r²SCAN predicts that CuAg3Zn12 in P4/mmm has a C<sub>abs</sub>/V of a small sphere in water (400–700 nm) of 9.1 μm²/μm³ and a C<sub>abs</sub>/V of a small sphere in water (700–1350 nm) of 2.2 μm²/μm³.
r2SCAN+rVV10 predicts that Ho<sub>2</sub>Te<sub>5</sub> in Cmcm has a C<sub>abs</sub>/V of a small sphere in water (400–700 nm) of 20 μm²/μm³ and a C<sub>abs</sub>/V of a small sphere in water (700–1350 nm) of 3.2 μm²/μm³.
r²SCAN gives Pd<sub>2</sub>Pt<sub>2</sub>Cu<sub>3</sub> in C2/m a C<sub>abs</sub>/V of a small sphere in water (400–700 nm) of 17 μm²/μm³ and a C<sub>abs</sub>/V of a small sphere in water (700–1350 nm) of 3.3 μm²/μm³.
r²SCAN gives Zr2PdSi2 in C2/m a C<sub>abs</sub>/V of a small sphere in water (400–700 nm) of 14 μm²/μm³ and a C<sub>abs</sub>/V of a small sphere in water (700–1350 nm) of 4.9 μm²/μm³.
r²SCAN gives LaMg<sub>11</sub>Al in C2/m a C<sub>abs</sub>/V of a small sphere in water (400–700 nm) of 11 μm²/μm³ and a C<sub>abs</sub>/V of a small sphere in water (700–1350 nm) of 2.4 μm²/μm³.
r²SCAN predicts that NbPdAuZn in P4mm has a C<sub>abs</sub>/V of a small sphere in water (400–700 nm) of 18 μm²/μm³ and a C<sub>abs</sub>/V of a small sphere in water (700–1350 nm) of 4.2 μm²/μm³.
r²SCAN predicts that La<sub>3</sub>RuPt<sub>2</sub> in P4/mmm has a C<sub>abs</sub>/V of a small sphere in water (400–700 nm) of 15 μm²/μm³ and a C<sub>abs</sub>/V of a small sphere in water (700–1350 nm) of 5.7 μm²/μm³.
r²SCAN predicts that Ni<sub>5</sub>AlSi<sub>2</sub> in Pbam has a C<sub>abs</sub>/V of a small sphere in water (400–700 nm) of 22 μm²/μm³ and a C<sub>abs</sub>/V of a small sphere in water (700–1350 nm) of 5.7 μm²/μm³.
r²SCAN predicts that Ca<sub>3</sub>Al<sub>4</sub>Si<sub>6</sub> in P-3m1 has a C<sub>abs</sub>/V of a small sphere in water (400–700 nm) of 6.1 μm²/μm³ and a C<sub>abs</sub>/V of a small sphere in water (700–1350 nm) of 2.9 μm²/μm³.
r²SCAN gives Y<sub>2</sub>ScHfP<sub>4</sub> in P2/m a C<sub>abs</sub>/V of a small sphere in water (400–700 nm) of 12 μm²/μm³ and a C<sub>abs</sub>/V of a small sphere in water (700–1350 nm) of 10 μm²/μm³.
r²SCAN gives Ca<sub>2</sub>PtIn<sub>3</sub> in P6<sub>3</sub>/mmc a C<sub>abs</sub>/V of a small sphere in water (400–700 nm) of 17 μm²/μm³ and a C<sub>abs</sub>/V of a small sphere in water (700–1350 nm) of 4.6 μm²/μm³.
r²SCAN gives La<sub>2</sub>YMgCo in P4/mmm a C<sub>abs</sub>/V of a small sphere in water (400–700 nm) of 22 μm²/μm³ and a C<sub>abs</sub>/V of a small sphere in water (700–1350 nm) of 6.0 μm²/μm³.